r²SCAN, from the optical spectrum predicts that Mg14Ti7O12N9 (space group P3m1, #156) has a plasma frequency ωp of the free electrons of 2.53 eV.

r²SCAN, from the optical spectrum gives Li4MgZn12Ga12 (space group I-43m, #217) a plasma frequency ωp of the free electrons of 4.16 eV.

r²SCAN, from the optical spectrum predicts that CuIn8O8 (space group Fm-3m) has a plasma frequency ωp of the free electrons of 2.50 eV.

r²SCAN, from the optical spectrum gives Co3GeSi5 (space group Cmce, #64) a plasma frequency ωp of the free electrons of 4.47 eV.